DFT results

CuCrS2 in P63/mmc by PBEsol → mean electron mass 0.73 m_e
barium metaniobate (BaNb₂O₆) in Pmma, no. 51, -1.6% biaxial strain in the (010) plane by r2SCAN → energy relative to the unstrained cell 8.061 meV/atom, mean in-plane stress, positive in tension -5.449 GPa
Sc₂GaSb in Cmcm, no. 63, -1.2% uniaxial strain along [001] by SOGGA → density of states within about 0.2 eV of the Fermi level 0.514 states/eV per atom
CdCu₂ZnO₄ in Cmmm, no. 65 by r2SCAN → energy of formation -0.94 eV/atom
Ag2PdO2 in Immm by revTPSS → density of states within about 0.2 eV of the Fermi level 0.158 states/eV per atom
Hf₃C₂ in P4/mbm, no. 127 by PBEsol → energy of formation -0.37 eV/atom
Nb₂Co₂SiGe in P4̄m2, no. 115, -2.4% uniaxial strain along [001] by MACE-MPA-0 (machine-learned potential) → volume 15.4 Å³/atom
SrCaIrPtSn4 in Amm2, -0.5% biaxial strain in the (001) plane by PET-OMat-S (machine-learned potential) → volume 24.2 Å³/atom
FeCo₄Sn₅ in P4/mmm, no. 123 by r2SCAN → reflectance at 589 nm 52.63 %
C₂₀H₂₈S₄ in P1̄, no. 2 by rVV10 (remark: doubtful: the cell isn't fully relaxed) → energy of formation -0.12 eV/atom
Sc3YN2 in P63/mmc, at 8 GPa by r2SCAN → density of states within about 0.4 eV of the Fermi level 0.671 states/eV per atom
chalcopyrite magnesium silicon phosphide in I4̄2d, no. 122, +1% uniaxial strain along [100], other dimensions held by PBEsol → mean electron mass 0.35 m_e
CCl₃F₃Ge in C2/m, no. 12, +1% uniaxial strain along [100] by rVV10 → volume 21.2 Å³/atom
Hf₄Zr₄Mo₃WIr₄ in P4̄3m, no. 215, +3% biaxial strain in the (001) plane by PET-MAD-S 1.6 (machine-learned potential) → volume 18.5 Å³/atom
MoWRu₂Ni₄Si₁₀ in C2, no. 5 by PBEsol → density of states within about 0.4 eV of the Fermi level 0.380 states/eV per atom
copper(I) oxide (Cu₂O) in Fm3̄m, no. 225 by LDA → density of states within about 0.2 eV of the Fermi level 1.318 states/eV per atom, mean Fermi velocity 1.155 10⁵ m/s
ZnHgSSe in P3m1, no. 156, -3% biaxial strain in the (10-10) plane by MACE-MPA-0+D3(BJ) (machine-learned potential) → volume 23.7 Å³/atom
Al2Si2P3Br3, sheet by HSE06 → calculated band gap 3.30 eV
Ag₄Zn₅Al in P4/mmm, no. 123 by HSE06 (remark: doubtful: it includes the strain energy of another functional's geometry) → energy of formation -0.02 eV/atom
Sr₂Ni₃ZnGe₄ in P4̄m2, no. 115, on the lattice of Sr2Pt3ZnGe4 by r2SCAN → bulk modulus 51 GPa
GeBr4 in C2/c, at 8 GPa by EV93 → mean electron mass 1.13 m_e
Sc2CoIn8 in P4/mmm by PET-OMat-S (machine-learned potential) → bulk modulus 62 GPa
Pd₅Cu₄ in I4/mmm, no. 139, -1% biaxial strain in the (100) plane by HSE06 → volume 13.6 Å³/atom
Cu2In4AsPSe4 in C222 by PBEsol → energy of formation -0.33 eV/atom